Compound	Space group	Theory	Remark	Result
monoclinic BaLa2O4	P2_1/m	r²SCAN	-	ρ_calc 5.37 g/cc; decomposition energy ΔEd (compound minus competing phases) 100 meV atom⁻¹; atomization energy per atom 6.37 eV per atom
Ra2LuNbO6	Fm-3m	r²SCAN	-	ρ_calc 8.92 g/cc; atomization energy per atom 6.41 eV per atom
tetragonal Mn2Fe5Cu	P4/mmm	r²SCAN	the magnetic order is undecided	net magnetization 0.0 μB/atom
perovskite strontium hafnium sulfide	-	r²SCAN+rVV10	-	B0 81 GPa
trigonal LiLaZnAs2	P3m1	r²SCAN+rVV10	-	net magnetization 0.0 μB/atom
rhombohedral Gd2Pt17	R-3m	PBE	-	calculated energy gap 0.0 eV
orthorhombic FeRu3Ir4	Cmmm	PBE	-	maximum local moment m_max 2.46 Bohr magnetons; magnetic polarization J 0.00 T; absolute value of the spin polarization at EF 0.0 %; energy advantage of parallel spin alignment over the best alternative arrangement -105 meV per magnetic atom
tetragonal LiLaBi2	P4/nmm	r²SCAN+rVV10	-	ρ_calc 8.29 g/cc; decomposition energy ΔEd (compound minus competing phases) -26 meV atom⁻¹; atomization energy per atom 3.64 eV per atom; D(EF) 0.32 per eV per atom
RbInH2	Cmcm	HSE06	-	net magnetization 0.0 μB/atom
trigonal Zr2TiI6	P-3m1	HSE06	-	Heyd–Scuseria–Ernzerhof (HSE06) energy gap Eg 0.56 eV
monoclinic Li2Fe2O5	C2/m	r²SCAN+U	-	calculated min. direct gap 0.85 eV
Cr2VF6	P21/c	r²SCAN	-	maximum local moment m_max 3.11 Bohr magnetons; magnetic polarization J 1.13 T; energy advantage of parallel spin alignment over the best alternative arrangement 2 meV per magnetic atom